Computed values

crystal	space group	method	remark	ratio of bulk to shear moduli (K/G)	compressional wave velocity [km s⁻¹]	shear wave velocity [km s⁻¹]	average sound speed v_avg [km s⁻¹]	Debye temperature (ΘD) [K]	minimum phonon thermal conductivity [W/mK]
Zn2CoF6	R3	r2SCAN+U	-	2.41	4.82	2.49	2.79	359	1.0
half-Heusler LiInSn	F-43m	r2SCAN	-	1.65	3.71	2.15	2.38	242	0.52
La2PdPt3Ga2	P3m1	r2SCAN	metallic, and in good metals electrons carry most of the heat	3.00	3.69	1.77	1.99	216	0.53
Ag2CdZn3Ga2S8	P1	r2SCAN	-	2.77	4.81	2.38	2.67	287	0.69